Computed values

Cr2VSe4 in C2/m / r2SCAN / elastic constant (C11) 114 GPa / elastic constant (C12) 37.4 GPa / elastic constant (C13) 32.2 GPa / elastic constant (C22) 127 GPa / elastic constant (C23) 45.3 GPa / elastic constant (C33) 136 GPa